Au2Tl3Ga in Fmm2, no. 42 | PET-OMAD-S (machine-learned potential) (remark: doubtful: the cell and its end members may not have kept one structure) | enthalpy of mixing ΔH_mix from the I4/mcm end members AuTl2 and AuGa2 50.12 meV per atom